Simulation summary

## Pr$_{4}$Mn$_{8}$GeSi$_{3}$C$_{4}$ in P4mm, #99
r²SCAN results
density ρ: 5.74 g/cc
energy above the convex hull of competing phases: 187 meV atom⁻¹
electronic DOS g(E$_{F}$): 0.48 per eV per atom

## PdTe2 in Pa-3
r²SCAN results
density ρ: 8.11 g/cc
energy above the convex hull of competing phases: 43 meV atom⁻¹
cohesive energy: 3.17 eV atom⁻¹
electronic DOS g(E$_{F}$): 0.42 per eV per atom
experiment: PdTe2 (Cd(OH)2 (C6) type, P-3m1): density 8.3 g/cm³ (single crystal, X-ray density)